Calculated properties

When ordered W0.5Mo0.5 [Cmmm, no. 65] (-2% biaxial strain parallel to (100)) is calculated with PET-OMat-S (machine-learned potential) (remark: without LO-TO splitting), the maximum zone-center phonon frequency (no LO-TO splitting) is 262 cm⁻¹. We ran r2SCAN meta-GGA on a 2D sheet of CdSeMoO6 (ε_biax = -3% in plane) and found that its VBM depth below vacuum is 8.90 eV.